Computed values

Task: estimate the r²SCAN result for interstitial C at the (211) twin boundary in θ-CuAl2 (most energetically favourable site, 1 impurity atom per 0.74 nm²).
Answer: nearest Al neighbor distance of the C solute 2.07 Å, Bader charge on the C solute atom -3.32 e and Voronoi volume of the C solute 9.7 Å3

Q: What does r²SCAN give for C in an interstitial site at the Al₃Sc(111)–Ru(0001) coincidence boundary (preferred site, one solute per 0.87 nm², interface cell of 3:13 surface cells, relative rotation 16.1°, strain applied to Ru 2.7% and 2.7%) (remark: an idealized interface, with no sites tried inside the Ru)?
A: The nearest Al neighbor distance of the C solute is 2.00 Å, the nearest Sc neighbor distance of the C solute is 2.19 Å, the Bader charge on the C solute atom is -3.22 e and the Voronoi volume of the C solute is 9.0 Å3.